Calculated properties

1. W/o-Hf0.5Zr0.5O2/W stack in short circuit ((001)-oriented Pca2_1 film, (110)-oriented metal), 8 cation planes thick, ordered alloy, bcc W strained to fit the film, abrupt single-domain model, polarization counted from cubic fluorite, with Nb in place of all the outermost cations and 1/2 O added for each outermost cation at its top interface, polarized away from the top interface, planes counted from the interface that the polarization points away from: r²SCAN+rVV10 (remark: not checked against measurements) out-of-plane polar offset Δz(cation–anion) at cation plane 7 0.31 Å
2. wurtzite Al0.86Sc0.14N(0001) thin-film capacitor with its top and bottom Mo(111) electrodes shorted together, 8 cation planes thick, ordered alloy with zigzag chains of the rarer cation, bcc Mo strained to fit the film, abrupt single-domain model, planes counted from the interface that the polarization points away from: r²SCAN+rVV10 (remark: not checked against measurements; the electrode is strained by up to 5.8%) out-of-plane polar offset Δz(cation–anion) at cation plane 7 0.57 Å, out-of-plane polar offset Δz(cation–anion) at cation plane 8 0.59 Å
3. a shorted capacitor of tetragonal (P4mm) KNbO3 (001) between Ir(001) electrodes, 17 cation planes thick, ending in KO, fcc Ir strained to fit the film, abrupt single-domain model, planes counted from the interface that the polarization points away from: r²SCAN+rVV10 (remark: not checked against measurements) out-of-plane polar offset Δz(cation–anion) at cation plane 7 0.08 Å, out-of-plane polar offset Δz(cation–anion) at cation plane 8 0.14 Å, out-of-plane polar offset Δz(cation–anion) at cation plane 9 0.08 Å, out-of-plane polar offset Δz(cation–anion) at cation plane 10 0.14 Å, out-of-plane polar offset Δz(cation–anion) at cation plane 11 0.08 Å, out-of-plane polar offset Δz(cation–anion) at cation plane 12 0.14 Å
4. wurtzite Al0.75Y0.25N(0001) thin-film capacitor with its top and bottom Cu(111) electrodes shorted together, thickness 8 cation layers, zigzag-chain ordering of the minority cation, fcc-Cu strained to the film's in-plane lattice, single domain, abrupt interfaces, P pointing from the first layer to the last: r²SCAN+rVV10 (remark: not checked against measurements) out-of-plane polar offset Δz(cation–anion) at cation plane 7 0.57 Å, out-of-plane polar offset Δz(cation–anion) at cation plane 8 0.61 Å